Relaxed structures from a DFT study of Zn on Al's site at the Sb core of the 30° Shockley partial in AlSb (F-43m)

They can include metastable forms and reference structures, such as a clean host or a free molecule. Learned potentials proposed many of the starting structures, and made any amorphous part.

The defect in the dipole's cell (Al287Sb288Zn, charge +1), relaxed in r2SCAN:
576
Lattice="23.3494 -21.4254 1.0394 22.1577 21.4254 -0.9375 0 0 17.4789" pbc="T T T"
Sb 13.61 10.246 -0.4
Al 16.15 11.126 -0.264
Al 31.294 11.143 -0.333
Sb 18.728 6.683 -0.213
Sb 26.309 6.669 -0.181
Al 21.256 7.561 -0.179
Al 28.825 7.555 -0.239
Sb 21.227 10.236 -0.195
Sb 28.79 10.227 -0.246
Al 23.751 11.12 -0.192
Sb 16.181 13.809 -0.236
Sb 23.753 13.796 -0.153
Al 18.719 14.694 -0.162
Al 26.271 14.689 -0.188
Sb 23.87 3.105 -0.091
Al 18.796 4.009 -0.14
Al 26.385 3.995 -0.117
Sb 18.792 17.373 -0.066
Sb 26.301 17.361 -0.102
Al 24 0.432 0.04
Al 16.575 0.456 0.041
Al 21.33 18.28 -0.044
Sb 14.125 -0.488 0.123
Al 14.135 -3.167 0.291
Al 29.273 -3.121 0.255
Sb 31.913 -7.562 0.423
Sb 34.464 -3.913 0.417
Al 11.684 -6.864 0.492
Al 34.444 -6.618 0.525
Sb 11.708 -4.238 0.5
Sb 9.134 -7.628 0.637
Al 6.64 -3.125 0.753
Al 37.023 -3.073 0.91
Sb 6.724 -0.462 0.956
Al 4.282 0.47 1.044
Sb 44.901 -0.464 1.171
Al 42.401 0.446 1.241
Sb 4.629 3.132 1.325
Sb 37.197 -0.414 1.379
Al 7.208 3.995 1.434
Sb 7.243 6.683 1.5
Al 37.581 4.077 1.618
Sb 37.623 6.738 1.661
Al 9.791 7.546 1.706
Sb 12.436 3.064 1.833
Sb 35.075 3.251 1.814
Al 32.588 7.62 1.805
Sb 32.568 10.279 1.828
Al 12.343 11.169 1.761
Sb 14.909 6.68 1.867
Sb 30.094 6.678 1.938
Sb 17.428 10.244 1.933
Al 27.53 11.118 1.946
Sb 10.401 -0.635 1.984
Al 14.955 4 1.951
Al 30.161 4.002 2.007
Sb 22.524 6.672 2.014
Al 17.443 7.565 1.958
Al 25.045 7.556 2.004
Sb 25.012 10.231 1.99
Al 19.959 11.127 1.987
Sb 19.977 13.806 2.026
Sb 27.524 13.79 1.979
Al 22.504 14.697 2.041
Sb 32.743 -0.457 2.12
Sb 20.074 3.114 2.068
Sb 27.654 3.106 2.071
Al 22.596 3.997 2.081
Sb 22.564 17.375 2.137
Al 25.088 18.286 2.108
Sb 25.303 -0.46 2.22
Al 12.798 0.423 2.232
Al 20.235 0.444 2.243
Al 27.815 0.433 2.183
Sb 17.728 -0.449 2.29
Sb 20.405 -18.299 2.398
Al 22.927 -17.394 2.358
Sb 22.999 -14.718 2.447
Sb 22.93 -4.016 2.375
Al 17.873 -3.123 2.401
Al 25.452 -3.132 2.382
Al 17.976 -13.807 2.509
Al 25.53 -13.829 2.458
Sb 17.98 -11.136 2.535
Sb 25.552 -11.15 2.487
Al 20.497 -10.25 2.486
Al 28.085 -10.263 2.534
Sb 20.472 -7.576 2.466
Sb 28.075 -7.584 2.502
Al 15.418 -6.704 2.547
Al 22.994 -6.691 2.45
Sb 15.372 -4.03 2.494
Sb 30.566 -4.014 2.482
Al 33.092 -3.081 2.534
Al 30.608 -6.692 2.583
Al 10.398 -3.239 2.595
Al 35.056 0.713 2.629
Sb 33.167 -11.181 2.69
Al 12.936 -10.287 2.674
Sb 12.919 -7.626 2.705
Sb 35.715 -7.558 2.74
Al 7.873 -6.733 2.832
Sb 7.884 -4.073 2.895
Al 38.263 -6.706 2.978
Zn 8.161 0.475 3
Sb 38.325 -4.025 3.072
Al 40.885 -3.148 3.165
Sb 3.091 -0.458 3.239
Al 0.599 0.454 3.305
Sb 41.152 -0.478 3.405
Al 38.653 0.397 3.519
Sb 8.512 3.049 3.586
Sb 38.805 3.097 3.756
Al 11.047 3.917 3.935
Sb 11.082 6.622 3.916
Al 36.369 7.609 3.865
Al 33.872 4.176 4.008
Sb 33.83 6.815 3.997
Al 13.608 7.557 4.028
Sb 13.613 10.252 3.971
Al 31.308 11.144 4.032
Al 28.832 7.568 4.126
Sb 28.796 10.24 4.12
Al 16.15 11.135 4.107
Sb 16.173 13.82 4.138
Sb 16.25 3.113 4.176
Sb 31.428 3.103 4.179
Al 18.784 3.998 4.234
Al 26.387 3.996 4.249
Sb 18.72 6.674 4.158
Sb 26.318 6.672 4.186
Al 21.25 7.558 4.192
Sb 21.228 10.236 4.174
Al 23.753 11.124 4.178
Sb 23.765 13.803 4.214
Al 18.711 14.696 4.213
Al 26.287 14.7 4.178
Al 31.524 0.407 4.331
Sb 23.874 3.108 4.275
Sb 18.773 17.376 4.317
Sb 26.348 17.378 4.263
Al 21.309 18.279 4.332
Sb 21.535 -0.455 4.416
Sb 29.022 -0.463 4.413
Al 16.397 0.448 4.441
Al 24.04 0.436 4.396
Sb 24.173 -18.293 4.54
Al 19.148 -17.401 4.596
Al 26.718 -17.398 4.552
Sb 26.79 -14.717 4.646
Al 21.738 -13.825 4.638
Sb 24.262 -7.581 4.644
Sb 19.149 -4.019 4.582
Sb 26.732 -4.023 4.589
Al 21.66 -3.127 4.551
Al 29.259 -3.127 4.632
Sb 13.87 -0.469 4.551
Sb 19.219 -14.722 4.679
Al 29.332 -13.828 4.713
Sb 21.755 -11.146 4.669
Sb 29.363 -11.143 4.732
Al 16.722 -10.255 4.73
Al 24.281 -10.259 4.667
Sb 16.697 -7.586 4.716
Al 19.209 -6.692 4.652
Al 26.791 -6.7 4.673
Al 14.09 -3.136 4.668
Sb 14.215 -11.161 4.827
Sb 31.918 -7.559 4.792
Sb 34.484 -3.91 4.781
Al 31.904 -10.255 4.851
Al 11.622 -6.685 4.869
Al 34.452 -6.617 4.891
Sb 11.579 -3.991 4.871
Sb 9.127 -7.614 5
Al 6.708 -3.117 5.129
Sb 6.986 -0.452 5.207
Al 35.114 0.712 5.244
Al 37.065 -3.105 5.26
Al 4.475 0.44 5.388
Sb 44.823 -0.463 5.564
Al 42.324 0.448 5.647
Sb 37.431 -0.48 5.727
Sb 4.654 3.122 5.683
Al 7.219 4.007 5.725
Sb 7.251 6.69 5.862
Al 37.607 4.079 5.956
Sb 37.632 6.739 6.03
Sb 35.117 3.229 6.139
Al 9.798 7.548 6.062
Al 12.344 11.172 6.13
Sb 12.391 3.052 6.209
Sb 14.896 6.663 6.24
Al 32.581 7.629 6.208
Sb 32.565 10.286 6.21
Al 14.935 3.977 6.329
Al 30.151 4.007 6.344
Sb 30.088 6.682 6.307
Al 17.433 7.554 6.328
Sb 17.424 10.236 6.3
Al 27.529 11.111 6.316
Sb 20.08 3.114 6.434
Sb 27.646 3.106 6.441
Al 22.6 3.997 6.45
Sb 22.526 6.671 6.382
Al 25.047 7.554 6.37
Sb 25.01 10.228 6.359
Al 19.957 11.121 6.355
Sb 19.98 13.8 6.391
Sb 27.516 13.782 6.353
Al 22.507 14.695 6.405
Sb 32.96 -0.398 6.476
Sb 22.57 17.374 6.495
Al 25.094 18.288 6.459
Sb 17.756 -0.456 6.59
Sb 25.271 -0.463 6.611
Al 20.256 0.444 6.575
Al 27.772 0.432 6.584
Al 22.914 -17.392 6.73
Sb 20.388 -18.299 6.773
Sb 22.994 -14.715 6.817
Al 25.524 -13.82 6.826
Sb 20.47 -7.576 6.842
Al 22.991 -6.693 6.824
Sb 15.376 -4.038 6.833
Sb 22.926 -4.018 6.751
Sb 30.591 -3.991 6.846
Al 17.876 -3.128 6.755
Al 25.447 -3.134 6.756
Al 12.654 0.433 6.792
Al 17.982 -13.804 6.876
Sb 17.982 -11.134 6.909
Sb 25.553 -11.141 6.855
Al 28.087 -10.254 6.905
Al 20.499 -10.25 6.859
Sb 28.085 -7.573 6.872
Al 15.424 -6.711 6.901
Al 33.124 -3.048 6.892
Al 12.936 -10.29 7.009
Sb 12.921 -7.629 6.997
Al 30.621 -6.676 6.951
Sb 33.169 -11.18 7.059
Sb 35.711 -7.555 7.114
Al 7.868 -6.76 7.21
Al 10.371 -3.271 7.178
Sb 7.861 -4.101 7.298
Al 38.257 -6.702 7.36
Sb 38.306 -4.019 7.471
Al 40.864 -3.138 7.548
Sb 3.12 -0.453 7.532
Al 7.97 0.475 7.532
Al 0.627 0.458 7.625
Sb 10.354 -0.655 7.799
Sb 41.057 -0.46 7.828
Al 38.549 0.47 7.976
Sb 8.456 3.104 7.953
Sb 38.787 3.144 8.14
Al 36.365 7.615 8.23
Al 11.047 3.918 8.321
Sb 11.063 6.62 8.289
Sb 13.609 10.246 8.339
Al 33.871 4.055 8.353
Sb 33.855 6.725 8.356
Al 13.6 7.55 8.398
Al 31.294 11.14 8.405
Sb 16.272 3.113 8.541
Sb 31.393 3.131 8.537
Sb 18.727 6.682 8.526
Al 28.824 7.554 8.5
Sb 21.227 10.237 8.544
Sb 28.789 10.226 8.492
Al 16.15 11.125 8.475
Al 23.752 11.121 8.548
Sb 16.181 13.809 8.504
Al 31.608 0.468 8.619
Sb 23.87 3.105 8.648
Al 18.795 4.008 8.599
Al 26.385 3.995 8.622
Sb 26.309 6.668 8.558
Al 21.255 7.561 8.561
Sb 23.755 13.799 8.586
Al 18.719 14.693 8.577
Al 26.273 14.69 8.55
Sb 26.301 17.366 8.635
Sb 29.1 -0.453 8.747
Sb 18.791 17.373 8.674
Al 21.329 18.28 8.695
Sb 21.488 -0.454 8.797
Al 24 0.432 8.779
Al 16.565 0.455 8.782
Sb 24.18 -18.29 8.899
Al 26.723 -17.392 8.9
Al 21.646 -3.126 8.922
Sb 14.108 -0.488 8.864
Al 19.146 -17.395 8.974
Sb 26.791 -14.714 9.006
Al 21.738 -13.823 9.009
Sb 21.759 -11.145 9.039
Al 24.284 -10.257 9.038
Sb 24.269 -7.579 9.014
Al 19.196 -6.69 9.024
Al 26.798 -6.694 9.041
Sb 19.132 -4.015 8.954
Sb 26.743 -4.016 8.956
Al 14.138 -3.168 9.031
Al 29.273 -3.121 8.995
Sb 19.218 -14.717 9.051
Al 29.333 -13.833 9.076
Sb 29.362 -11.147 9.101
Al 16.71 -10.256 9.101
Sb 16.681 -7.583 9.089
Sb 14.193 -11.141 9.195
Al 31.902 -10.258 9.219
Sb 31.913 -7.562 9.163
Al 11.684 -6.865 9.232
Sb 11.707 -4.235 9.234
Sb 34.464 -3.913 9.157
Al 34.445 -6.618 9.264
Sb 9.134 -7.631 9.372
Al 6.647 -3.147 9.499
Al 37.024 -3.072 9.65
Sb 6.699 -0.457 9.673
Al 4.25 0.482 9.787
Sb 44.896 -0.464 9.911
Al 42.398 0.447 9.981
Sb 37.198 -0.414 10.119
Sb 4.611 3.14 10.061
Al 7.184 4.007 10.132
Sb 7.239 6.689 10.239
Al 37.581 4.077 10.357
Sb 37.623 6.738 10.4
Al 9.791 7.543 10.441
Al 32.588 7.618 10.544
Al 12.343 11.167 10.5
Sb 12.436 3.071 10.563
Sb 35.075 3.251 10.554
Sb 14.908 6.68 10.606
Sb 32.568 10.277 10.566
Sb 10.43 -0.669 10.726
Al 14.963 4.001 10.69
Al 30.161 4.001 10.746
Sb 30.094 6.677 10.677
Al 17.443 7.564 10.697
Al 25.045 7.555 10.744
Sb 17.427 10.244 10.672
Sb 25.011 10.229 10.729
Al 19.959 11.126 10.727
Al 27.53 11.114 10.685
Sb 27.521 13.786 10.718
Sb 20.074 3.113 10.807
Sb 27.654 3.105 10.81
Al 22.596 3.996 10.821
Sb 22.524 6.671 10.754
Sb 19.976 13.806 10.765
Al 22.504 14.695 10.78
Al 25.086 18.281 10.847
Sb 32.744 -0.457 10.86
Al 27.815 0.432 10.922
Sb 22.562 17.374 10.876
Sb 17.727 -0.451 11.026
Sb 25.304 -0.46 10.959
Al 12.817 0.444 10.987
Al 20.234 0.444 10.981
Sb 20.403 -18.299 11.137
Al 22.925 -17.391 11.096
Sb 22.93 -4.016 11.114
Al 17.875 -3.124 11.14
Al 25.453 -3.132 11.121
Sb 22.997 -14.716 11.186
Al 17.976 -13.807 11.248
Al 25.527 -13.827 11.195
Sb 25.551 -11.148 11.226
Al 20.498 -10.251 11.225
Sb 20.473 -7.577 11.205
Sb 28.074 -7.582 11.243
Al 22.994 -6.692 11.19
Sb 15.374 -4.032 11.232
Sb 30.566 -4.014 11.222
Sb 17.98 -11.137 11.274
Al 28.084 -10.261 11.275
Al 15.42 -6.707 11.286
Al 30.608 -6.692 11.324
Al 10.4 -3.282 11.349
Al 33.092 -3.081 11.274
Sb 33.166 -11.183 11.431
Al 12.937 -10.289 11.412
Sb 12.921 -7.628 11.442
Al 35.056 0.713 11.369
Sb 35.715 -7.559 11.48
Al 7.875 -6.756 11.572
Sb 7.885 -4.093 11.635
Al 38.262 -6.707 11.718
Al 8.159 0.456 11.742
Sb 38.324 -4.026 11.812
Al 40.884 -3.149 11.904
Sb 3.079 -0.462 11.981
Al 0.588 0.457 12.046
Sb 41.151 -0.478 12.146
Al 38.652 0.397 12.26
Sb 8.501 3.082 12.307
Sb 38.805 3.097 12.496
Al 36.369 7.608 12.604
Al 11.079 3.906 12.685
Al 33.872 4.177 12.748
Sb 11.073 6.612 12.657
Sb 33.83 6.815 12.737
Sb 13.609 10.245 12.71
Al 13.606 7.548 12.769
Al 16.147 11.131 12.846
Al 31.31 11.138 12.771
Sb 16.253 3.111 12.916
Sb 31.428 3.103 12.919
Sb 18.721 6.674 12.897
Sb 26.318 6.671 12.925
Al 21.25 7.558 12.932
Al 28.832 7.567 12.866
Sb 21.228 10.236 12.913
Sb 28.797 10.238 12.86
Al 23.753 11.124 12.918
Sb 16.171 13.817 12.878
Al 26.288 14.696 12.92
Sb 23.874 3.107 13.014
Al 18.787 3.998 12.973
Al 26.386 3.996 12.989
Sb 23.766 13.803 12.954
Al 18.71 14.694 12.952
Sb 26.344 17.376 13.003
Al 24.04 0.436 13.134
Al 31.524 0.407 13.07
Sb 18.772 17.374 13.056
Al 21.307 18.278 13.071
Sb 21.537 -0.455 13.153
Sb 29.022 -0.463 13.152
Al 16.404 0.446 13.181
Sb 24.169 -18.291 13.279
Al 19.147 -17.4 13.336
Al 26.71 -17.39 13.294
Sb 19.15 -4.02 13.321
Sb 26.732 -4.023 13.329
Al 21.661 -3.128 13.29
Sb 13.877 -0.471 13.295
Sb 19.218 -14.721 13.419
Sb 26.786 -14.712 13.385
Al 21.737 -13.824 13.378
Sb 21.754 -11.146 13.409
Al 24.28 -10.259 13.407
Sb 24.261 -7.581 13.385
Al 19.21 -6.693 13.391
Al 26.791 -6.699 13.413
Al 14.096 -3.14 13.407
Al 29.259 -3.126 13.372
Al 29.328 -13.829 13.455
Sb 29.362 -11.144 13.472
Al 16.722 -10.257 13.47
Sb 16.698 -7.587 13.455
Sb 31.917 -7.56 13.532
Sb 34.484 -3.911 13.521
Sb 14.216 -11.162 13.566
Al 31.903 -10.257 13.591
Al 11.627 -6.695 13.609
Al 34.451 -6.618 13.631
Sb 11.588 -4.001 13.622
Sb 9.13 -7.621 13.742
Al 6.714 -3.156 13.868
Al 37.064 -3.106 14
Sb 6.979 -0.476 13.98
Al 35.114 0.713 13.984
Al 4.453 0.45 14.12
Sb 44.82 -0.465 14.306
Al 42.321 0.449 14.389
Sb 4.645 3.123 14.423
Sb 37.43 -0.481 14.468
Al 7.207 3.994 14.499
Sb 7.251 6.68 14.598
Al 37.607 4.08 14.696
Sb 37.632 6.74 14.77
Al 9.798 7.542 14.809
Sb 35.117 3.229 14.879
Al 32.581 7.628 14.948
Al 12.342 11.169 14.87
Sb 12.398 3.045 14.96
Sb 14.896 6.661 14.982
Sb 30.088 6.682 15.046
Sb 17.424 10.235 15.039
Sb 32.566 10.286 14.951
Al 14.941 3.976 15.07
Al 30.15 4.007 15.084
Sb 22.527 6.671 15.121
Al 17.434 7.554 15.067
Al 25.048 7.554 15.109
Sb 25.011 10.227 15.098
Al 19.957 11.12 15.095
Al 27.529 11.11 15.056
Sb 19.979 13.8 15.13
Sb 27.516 13.78 15.095
Al 22.507 14.694 15.145
Sb 32.96 -0.398 15.216
Sb 20.081 3.114 15.174
Sb 27.645 3.106 15.18
Al 22.601 3.997 15.189
Sb 22.57 17.372 15.234
Al 25.094 18.285 15.203
Sb 17.764 -0.457 15.327
Al 20.261 0.444 15.313
Al 27.772 0.432 15.323
Sb 25.27 -0.463 15.351
Sb 20.387 -18.298 15.512
Al 22.913 -17.391 15.472
Sb 22.925 -4.018 15.491
Al 17.877 -3.129 15.494
Al 25.446 -3.134 15.495
Al 12.66 0.423 15.539
Sb 22.992 -14.715 15.558
Al 17.982 -13.804 15.616
Al 25.522 -13.82 15.569
Sb 17.981 -11.134 15.65
Sb 25.552 -11.141 15.596
Al 28.087 -10.255 15.646
Al 20.498 -10.25 15.599
Sb 20.47 -7.576 15.582
Sb 28.084 -7.573 15.611
Al 15.426 -6.712 15.64
Al 22.991 -6.693 15.564
Sb 15.378 -4.04 15.574
Sb 30.591 -3.991 15.585
Al 33.123 -3.048 15.631
Al 12.936 -10.293 15.748
Sb 12.924 -7.633 15.738
Al 30.62 -6.676 15.69
Sb 33.168 -11.185 15.798
Sb 35.71 -7.558 15.853
Al 10.375 -3.272 15.925
Al 7.87 -6.764 15.951
Sb 7.865 -4.109 16.045
Al 38.256 -6.703 16.1
Sb 38.306 -4.02 16.21
Al 40.863 -3.138 16.288
Sb 3.127 -0.457 16.273
Al 7.993 0.466 16.311
Al 0.63 0.457 16.362
Sb 10.374 -0.663 16.546
Sb 41.056 -0.461 16.569
Al 38.548 0.47 16.717
Sb 8.462 3.099 16.709
Sb 38.787 3.144 16.88
Sb 11.064 6.618 17.032
Al 36.365 7.615 16.971
Al 11.053 3.914 17.074
Al 33.871 4.055 17.093
Sb 33.855 6.726 17.096
Al 13.6 7.55 17.14
Sb 16.274 3.113 17.284
Sb 31.393 3.131 17.277
Al 31.607 0.468 17.359
Sb 21.488 -0.453 17.537
Sb 29.099 -0.453 17.486
Sb 24.182 -18.292 17.639
Al 19.146 -17.395 17.715
Al 26.726 -17.397 17.657
Sb 26.793 -14.717 17.747
Sb 19.131 -4.014 17.695
Sb 26.743 -4.016 17.696
Al 21.646 -3.126 17.662
Sb 19.218 -14.717 17.791
Al 21.738 -13.823 17.751
Al 29.336 -13.839 17.82
Sb 29.363 -11.151 17.839
Sb 21.759 -11.145 17.78
Al 16.709 -10.255 17.841
Al 24.284 -10.257 17.779
Sb 16.68 -7.582 17.83
Sb 24.268 -7.579 17.754
Al 19.195 -6.689 17.764
Al 26.797 -6.694 17.781
Sb 14.192 -11.14 17.937
Al 31.902 -10.259 17.959
